DFT results

| compound | symmetry | method | remark | formation energy [eV per atom] |
|---|---|---|---|---|
| orthorhombic ordered Sc0.5In0.5N | Pmc21, #26 | r2SCAN meta-GGA | - | -1.02 |
| MgCd2Sn2Se5 | R3m | MACE-MPA-0 (machine-learned potential) | - | -0.60 |
| triclinic In2Ga2Al2AsSb5 | P1, #1 | r2SCAN meta-GGA | - | -0.26 |
| monoclinic Al4NP3 | Cm, #8 | vdW-DF-C09 | doubtful: it includes the strain energy of another functional's geometry | -0.70 |